Simulation summary

| Compound | Case | Functional | Remark | Result |
|---|---|---|---|---|
| amorphous indium gallium zinc oxide with an atomic ratio of In:Ga:Zn = 2:3:1 | O atom (bonded to 4 In; 2.93 Å from the defect) at an O vacancy (charge +2; the missing O was bonded to 2 In, 1 Ga and 1 Zn; nearest metals Ga at 1.7 Å, Zn at 2.1 Å, In at 2.4 Å, In at 2.5 Å and In at 3.5 Å) | HSE06 on r2SCAN geometries | such values missed their lab check; a learned potential made the glass; includes a lasting rearrangement of the glass | nuclear quadrupole coupling constant C_Q of ¹⁷O 2.74 MHz |
| amorphous ternary oxide containing indium and gallium in a mole ratio of 3 to 1 | O atom (bonded to 4 In; 3.02 Å from the defect) at an O vacancy holding two H (charge +2; as one H on metal and a hydroxyl; the missing O was bonded to 2 In and 2 Ga; nearest metals Ga at 2.0 Å, In at 2.2 Å, Ga at 2.2 Å, In at 2.7 Å and Ga at 3.4 Å) | r²SCAN | such values missed their lab check; a learned potential made the glass; the sign means little, as η is near 1 | nuclear quadrupole coupling constant C_Q of ¹⁷O -1.79 MHz; asymmetry parameter η of the electric field gradient tensor 0.97 |